With ωB97M-V//ωB97X-D3(BJ), we obtain for the gas-phase ion-pair formation e⁻ + Si(NH2)(OMe) → Si(NH2)⁺ + OCH3⁻ + e⁻ (remark: not checked against measurements) a thermochemical threshold energy at 0 K of 9.79 eV.
With rev-vdW-DF2, we obtain for P_Se–V_Se complex with both defects in the same Se plane of free-standing monolayer 2H-WSe2 (remark: depends on the cell's size; such values missed their lab check) a transition level above valence band (+1/0) of -0.28 eV, a transition level below conduction band (+1/0) of 1.88 eV and a transition level relative to the vacuum level (+1/0) of -5.59 eV.